Simulation summary

r2SCAN gives Ir3Pu4Li [Im-3m] a ΔEf of -0.48 eV/atom.